Computed values

LaAs2O4I (space group P4/mmm, #123); MACE-MPA-0 (machine-learned potential); lowest optical phonon at the zone centre (negative if imaginary): -259.2 cm⁻¹
InCo2 (space group P63/mmc, #194); DFT (PBEsol); lowest optical phonon at the zone centre (negative if imaginary): -103.8 cm⁻¹
AlB2-type chromium diboride (space group P6/mmm, #191); MACE-MPA-0 (machine-learned potential); lowest optical phonon at the zone centre (negative if imaginary): 372.7 cm⁻¹
Pt2FeTi (space group I4/mmm, #139); EAM (force field); lowest optical phonon at the zone centre (negative if imaginary): 107.8 cm⁻¹